[r2SCAN] chalcopyrite CuBS2, point defect Zn_Cu, 25% Zn substitution (remark: doubtful): unit cell dimension c = 9.026 Å
[PBEsol] Ge7 S3 Se1 Te3 (P1), point defect C_Ge (site 3 of 7), substituted fraction x = 1/14 (remark: doubtful): unit cell dimension c = 19.57 Å, average of the 6 shortest interatomic distances from the doping site = 2.829 Å
[r2SCAN] Na2CdSnS4 (I-4), Sr substituting for Na (site 2 of 2), 1 in 8 (remark: doubtful): unit cell dimension c = 9.518 Å
[HSE06+D3] Al1 Ga3 Se4 (P3m1), point defect In_Al (site 2 of 2), 25% In substitution (remark: doubtful: two programs disagree under rVV10): unit cell dimension c = 32.98 Å
[r2SCAN] Br2 I1 K1 (R-3m), point defect Cl_Br, substituted fraction x = 1/14 (remark: doubtful): unit cell dimension c = 24.58 Å
[r2SCAN] low quartz (silica), point defect Bi_Si, substituted fraction x = 1/9: unit cell dimension c = 5.404 Å, average of the 4 shortest interatomic distances from the doping site = 2.090 Å, relative change in mean atomic volume = 7.954 %
[r2SCAN] O4 Sn2 Ti1 (P42/mbc), point defect C_O (next to 1 Sn and 2 Ti), substituted fraction x = 1/16: unit cell dimension c = 6.012 Å, average of the 3 shortest interatomic distances from the doping site = 2.165 Å, relative change in mean atomic volume = -0.357 %
[r2SCAN] C1 N5 V2 W4 (P3m1), point defect S_N (site 5 of 5), 5% S substitution (remark: doubtful: the cells may differ in a second way, such as a distortion that only some of them made, so their differences needn't come from the stated change): unit cell dimension c = 17.69 Å, relative change in mean atomic volume = 4.980 %
[PBEsol] Al1 Au5 Mn1 (P4/mmm): unit cell dimension c = 6.971 Å, ρ = 14.76 g/cm3, mean interatomic distance between aluminum and its 8 nearest neighbouring atoms = 2.578 Å
[r2SCAN] TiIrGa5 (P4/mmm), Li substituting for Ga (11-fold site), 1 in 20 (remark: doubtful: the cells may differ in a second way, such as a distortion that only some of them made, so their differences needn't come from the stated change): unit cell dimension c = 6.284 Å
[r2SCAN] TaP (I41md), Cl substituting for P, 1 in 18 (remark: doubtful: the k-mesh, or the interpolation on it, may be too coarse): unit cell dimension c = 11.38 Å
[r2SCAN] CsCaHF2 (P4/mmm), Bi substituting for Ca, 1 in 6: unit cell dimension c = 4.506 Å, average of the 6 shortest interatomic distances from the doping site = 2.424 Å, relative change in mean atomic volume = 3.924 %
[r2SCAN] hexagonal perovskite Ba5Ta4O15, point defect S_O (site 1 of 3), substituted fraction x = 1/15: unit cell dimension c = 11.97 Å, average of the 2 shortest interatomic distances from the doping site = 2.456 Å, relative change in mean atomic volume = 5.286 %
[HSE06] potassium metaborate (R-3c), point defect Sn_B, substituted fraction x = 1/12: unit cell dimension c = 7.507 Å, average of the 3 shortest interatomic distances from the doping site = 1.966 Å, relative change in mean atomic volume = 4.626 %
[r2SCAN] anti-ThCr2Si2-type La2BiO2, point defect B_O, 10% B substitution: unit cell dimension c = 13.57 Å, average of the 4 shortest interatomic distances from the doping site = 2.526 Å, relative change in mean atomic volume = -0.218 %
[r2SCAN] Ag6 Ge1 O8 S1 (I41/amd), point defect Mg_Ag (4-fold site), substituted fraction x = 1/12: unit cell dimension c = 18.92 Å, average of the 4 shortest interatomic distances from the doping site = 2.090 Å, relative change in mean atomic volume = 1.105 %